Formula  Symmetry  Case  Method  Remark  Formation energy from the elements [eV atom⁻¹]
Ga4P2NAs  Ima2, no. 46  -  MACE-MPA-0 (machine-learned potential)  -  -0.26
Mo3WSe2Te6  -  sheet  PW91+SOC  doubtful: it includes the strain energy of another functional's geometry  -0.24